First-principles data

compound; space group; method; spin splitting between the valence band edges [eV]; opposite-spin conduction band edge above the CBM [eV]
C24H26Cl2CoN4O16; P-1; r²SCAN+rVV10; 0.46; 0.26
Am2PbS8Si2; Cc; r²SCAN; 0.21; 2.62